Within RPBE//rev-vdW-DF2, CH<sub>3</sub>NCH<sub>2</sub> on Mo(321) (remark: the same calculation in rev-vdW-DF2 missed its lab check on binding energies) is found to have a G<sub>ads</sub> (harmonic), 10 Pa, 200 °C of -0.41 eV, a G<sub>ads</sub> (harmonic), 10 Pa, 300 °C of -0.14 eV and a G<sub>ads</sub> (harmonic), 10 Pa, 400 °C of 0.12 eV.

Within r2SCAN+rVV10//rev-vdW-DF2, SiH<sub>2</sub>I<sub>2</sub> adspecies on the Si termination of tetragonal MoSi<sub>2</sub>(112) (remark: the same calculation in rev-vdW-DF2 missed its lab check on binding energies) is found to have a G<sub>ads</sub> (harmonic), 10 Pa, 200 °C of 0.64 eV, a G<sub>ads</sub> (harmonic), 10 Pa, 300 °C of 0.89 eV and a G<sub>ads</sub> (harmonic), 10 Pa, 400 °C of 1.15 eV.